Formula & Symmetry & System & Method & Remark & r²SCAN adsorption energy difference ΔE_H − ΔE_OH [eV] \\
\hline
ZrTiPd & P4/nmm & slab: large & DFT (r2SCAN) & +1.54 eV and +1.52 eV on other faces & 1.02 \\
Ti$_{3}$W$_{2}$MoB$_{4}$ & Amm2 & - & DFT (r2SCAN) & +1.78 eV on another face & 1.17 \\